Cu4MnNiGe2S8 [Amm2, orthorhombic]
functional: WC
remark: doubtful: it includes the strain energy of another functional's geometry
Cu2MnGeS4–Cu2NiGeS4 mixing energy (I-42m endmembers as reference): 0.349 meV atom⁻¹